DFT results

Calculations on the (314) twin in C11b-type MoSi2 with r²SCAN yield a minimum Mo-Mo distance of 3.10 angstrom, a shortest Mo-Si contact of 2.42 angstrom and a minimum Si-Si distance of 2.24 angstrom. With r²SCAN, we obtain for Mo [Im-3m] (in tension along [110], other stresses relaxed) (remark: past the first instability in r2SCAN) a smallest molybdenum–molybdenum separation at maximum stress between atoms that were neighbours at zero strain of 2.57 angstrom and a max. Mo-Mo interatomic distance at max. stress (zero-strain neighbor list) of 3.57 angstrom.